Computed values

1. InGa2P3(100) slab (space group C2/m), 6.0 Å film: HSE06 hybrid DFT average nearest-neighbor distance ⟨d_NN⟩ 2.332 Å, slab thickness d between the centres of the outermost atoms 4.889 Å, minimum interatomic distance 2.219 Å
2. SrPtAgGa2(100) slab (space group P4/nmm), 8.8 Å film: r2SCAN meta-GGA average nearest-neighbor distance ⟨d_NN⟩ 2.670 Å, slab thickness d between the centres of the outermost atoms 7.087 Å, minimum interatomic distance 2.451 Å
3. ReTe2 (space group P-1), sheet, 1 layer: HSE06+D3 average nearest-neighbor distance ⟨d_NN⟩ 2.633 Å, z_max − z_min of the atomic positions 4.108 Å, lattice constant a 6.962 Å, lattice constant b 7.098 Å
4. LaPdGe2Si, slab model of the (100) surface, about 11 Å thick (on the ordered crystal's own axes), with Y for the outermost La: GGA-PBEsol average nearest-neighbor distance ⟨d_NN⟩ 2.568 Å, z_max − z_min of the atomic positions 9.214 Å, nearest-neighbor distance between a substituted site and the rest of the film 2.931 Å
5. VPtSe3Te (space group Pm), 2D slab, 2 layers: r2SCAN+D3(BJ) average nearest-neighbor distance ⟨d_NN⟩ 2.483 Å, z_max − z_min of the atomic positions 9.377 Å, mean interlayer d-spacing 6.084 Å
6. CrCo3 (space group P63/mmc), (0001) surface, 3.9 Å film: GGA-PBEsol (remark: doubtful) average nearest-neighbor distance ⟨d_NN⟩ 2.320 Å, slab thickness d between the centres of the outermost atoms 1.903 Å, minimum interatomic distance 2.320 Å
7. RbNbS3(010) slab (space group Cmc2_1), 12.2 Å film: GGA-PBEsol average nearest-neighbor distance ⟨d_NN⟩ 2.524 Å, slab thickness d between the centres of the outermost atoms 10.16 Å, minimum interatomic distance 2.251 Å
8. ScIn3AlN5(100) slab (space group Imm2), 5.1 Å film: r2SCAN meta-GGA average nearest-neighbor distance ⟨d_NN⟩ 2.025 Å, minimum interatomic distance 1.857 Å
9. Nb6Mo5Rh(001) slab (space group Immm), 20.3 Å film: r2SCAN meta-GGA average nearest-neighbor distance ⟨d_NN⟩ 2.743 Å, slab thickness d between the centres of the outermost atoms 18.09 Å, minimum interatomic distance 2.695 Å
10. SrIn2I4 (space group C2/m), (100) surface, 6.1 Å film: HSE06 hybrid DFT average nearest-neighbor distance ⟨d_NN⟩ 3.223 Å, slab thickness d between the centres of the outermost atoms 4.169 Å, minimum interatomic distance 3.193 Å
11. Mn3Ir(111) slab (space group Pm-3m), 4.1 Å film: GGA-PBEsol average nearest-neighbor distance ⟨d_NN⟩ 2.321 Å, slab thickness d between the centres of the outermost atoms 1.984 Å, minimum interatomic distance 2.289 Å
12. Ir2Pt, slab model of the (010) surface, about 12 Å thick, with Co for the outermost Ir: GGA-PBEsol average nearest-neighbor distance ⟨d_NN⟩ 2.609 Å, z_max − z_min of the atomic positions 9.458 Å, nearest-neighbor distance between a substituted site and the rest of the film 2.526 Å
13. B2 ZrCo (space group Pm-3m), (110) surface, 6.7 Å film: r2SCAN meta-GGA (remark: not the ground state) average nearest-neighbor distance ⟨d_NN⟩ 2.689 Å, slab thickness d between the centres of the outermost atoms 4.599 Å, minimum interatomic distance 2.592 Å
14. nickel digermanide(110) slab (space group Fm-3m), 10.0 Å film: r2SCAN meta-GGA average nearest-neighbor distance ⟨d_NN⟩ 2.410 Å, slab thickness d between the centres of the outermost atoms 8.148 Å, minimum interatomic distance 2.337 Å
15. gamma-palladium chloride (space group P2_1/c), 2D slab, 2 layers: rVV10 average nearest-neighbor distance ⟨d_NN⟩ 2.351 Å, z_max − z_min of the atomic positions 8.020 Å, mean interlayer d-spacing 5.262 Å
16. InGa3Se4 (space group P2/m), 2D slab, 2 layers: HSE06+D3 average nearest-neighbor distance ⟨d_NN⟩ 2.479 Å, z_max − z_min of the atomic positions 13.39 Å, mean interlayer d-spacing 8.432 Å
17. CsKNaP(10-10) slab (space group P-3m1), 13.5 Å film: r2SCAN meta-GGA average nearest-neighbor distance ⟨d_NN⟩ 3.054 Å, slab thickness d between the centres of the outermost atoms 17.49 Å, minimum interatomic distance 2.718 Å
18. Y2PtTe, slab model of the (11-20) surface, about 12 Å thick (on the ordered crystal's own axes), with Ir for the outermost Pt: GGA-PBEsol average nearest-neighbor distance ⟨d_NN⟩ 2.803 Å, z_max − z_min of the atomic positions 10.81 Å, nearest-neighbor distance between a substituted site and the rest of the film 2.646 Å
19. Cu2Al, slab model of the (10-10) surface, about 11 Å thick ({211} on the underlying cubic axes), with Ag for the outermost Al: GGA-PBEsol average nearest-neighbor distance ⟨d_NN⟩ 2.450 Å, z_max − z_min of the atomic positions 9.582 Å, nearest-neighbor distance between a substituted site and the rest of the film 2.518 Å
20. BeHgZnS3(100) slab (space group Imm2), 7.4 Å film: HSE06 hybrid DFT average nearest-neighbor distance ⟨d_NN⟩ 2.218 Å, slab thickness d between the centres of the outermost atoms 6.264 Å, minimum interatomic distance 2.044 Å
21. Sc4CP2(100) slab (space group Pbam), 12.9 Å film: r2SCAN meta-GGA average nearest-neighbor distance ⟨d_NN⟩ 2.376 Å, slab thickness d between the centres of the outermost atoms 12.19 Å, minimum interatomic distance 2.208 Å
22. yttrium lithium fluoride(001) slab (space group I4_1/a), 5.3 Å film: HSE06 hybrid DFT average nearest-neighbor distance ⟨d_NN⟩ 1.974 Å, slab thickness d between the centres of the outermost atoms 4.499 Å, minimum interatomic distance 1.938 Å
23. Rh3Pd(100) slab (space group I4/mmm), 3.8 Å film: r2SCAN meta-GGA average nearest-neighbor distance ⟨d_NN⟩ 2.595 Å, slab thickness d between the centres of the outermost atoms 2.288 Å, minimum interatomic distance 2.570 Å
24. TiNi2Si3(101) slab (space group I4/mmm), 7.3 Å film: r2SCAN meta-GGA average nearest-neighbor distance ⟨d_NN⟩ 2.285 Å, slab thickness d between the centres of the outermost atoms 6.202 Å, minimum interatomic distance 2.186 Å
25. In3Al2NP4 (space group Cm), (010) surface, 7.8 Å film: HSE06 hybrid DFT average nearest-neighbor distance ⟨d_NN⟩ 2.217 Å, slab thickness d between the centres of the outermost atoms 6.656 Å, minimum interatomic distance 1.785 Å
26. ZrAgAl, (100) film, about 11 Å thick, with Pd for the outermost Ag: GGA-PBEsol average nearest-neighbor distance ⟨d_NN⟩ 2.721 Å, z_max − z_min of the atomic positions 8.986 Å, nearest-neighbor distance between a substituted site and the rest of the film 2.505 Å
27. Ir3Si(101) slab (space group I4/mcm), 6.6 Å film: r2SCAN meta-GGA average nearest-neighbor distance ⟨d_NN⟩ 2.413 Å, slab thickness d between the centres of the outermost atoms 4.627 Å, minimum interatomic distance 2.362 Å
28. Hf2SnSe6 (space group P-31m), 2D slab, 4 layers: HSE06+D3 average nearest-neighbor distance ⟨d_NN⟩ 2.674 Å, z_max − z_min of the atomic positions 22.36 Å, mean interlayer d-spacing 6.410 Å
29. BaZn2Sb2(11-20) slab (space group P-3m1), 4.5 Å film: r2SCAN meta-GGA average nearest-neighbor distance ⟨d_NN⟩ 2.790 Å, slab thickness d between the centres of the outermost atoms 2.535 Å, minimum interatomic distance 2.623 Å
30. LaScGa2(110) slab (space group Fm-3m), 10.0 Å film: r2SCAN meta-GGA average nearest-neighbor distance ⟨d_NN⟩ 2.988 Å, slab thickness d between the centres of the outermost atoms 7.944 Å, minimum interatomic distance 2.923 Å
31. Nb4AuAlC2(11-20) slab (space group P-6m2), 7.8 Å film: r2SCAN meta-GGA average nearest-neighbor distance ⟨d_NN⟩ 2.287 Å, slab thickness d between the centres of the outermost atoms 6.245 Å, minimum interatomic distance 2.057 Å
32. HfNbNiSi2(010) slab (space group C2/m), 5.7 Å film: r2SCAN meta-GGA average nearest-neighbor distance ⟨d_NN⟩ 2.419 Å, slab thickness d between the centres of the outermost atoms 4.276 Å, minimum interatomic distance 2.160 Å